{"compound": "hexagonal Zn3S2Se", "space_group": "P6_3mc, No. 186", "system": "at 2 GPa", "method": "GW (G0W0@r2SCAN)", "calculated smallest direct gap [eV]": 3.180}